Calculated properties

α-cristobalite SiO2(101) with a single-silanol density of 4.9 nm⁻², band of the Si-O stretch of OH bonded to Si (mixed with the motion of the slab's own bonds; 3 modes per cell) at the reacting site after the step O-H* + HfI4 → O-HfI3* + HI, 1.6 nm² surface cell by r²SCAN+rVV10 (remark: such values missed their lab check in r2SCAN+rVV10; the product may have lower forms) => position of the band's lowest-lying mode in the harmonic approximation 931 1/cm, highest harmonic normal-mode frequency within the band 987 1/cm, harmonic vibrational frequency for an electric field normal to the surface 949 1/cm, IR frequency in the harmonic approximation, with the E-field along the surface 975 1/cm